Simulation summary

formula  symmetry  case  functional  remark  bulk modulus K [GPa]
Mg3O2Te  P-3m1  -  SevenNet-0 (machine-learned potential)  doubtful: it relaxed to a cell whose proportions differ from the given one's by over 8%  91
Ba3PbO  Pm-3m  constrained to the Sr3PbO lattice  r2SCAN meta-GGA  -  79